{"formula": "CuAsSe(100) slab", "sg": "Pnma", "case": "film thickness 17.4 Å", "xc": "HSE06", "remark": "doubtful: it includes the strain energy of another functional's geometry", "specific surface energy [J/m^2]": 0.27}
{"formula": "potassium tetrachloroferrate(III)", "sg": "P21/c", "case": "(001)-oriented surface, film thickness 14.6 Å", "xc": "r2SCAN", "specific surface energy [J/m^2]": 0.07}
{"formula": "Al2ScLa(110) slab", "sg": "P4/mmm", "case": "film thickness 12.5 Å", "xc": "r2SCAN", "specific surface energy [J/m^2]": 1.10}
{"formula": "TaSe4(110) slab", "sg": "P4/mcc", "case": "film thickness 8.3 Å", "xc": "PBEsol", "specific surface energy [J/m^2]": 0.18}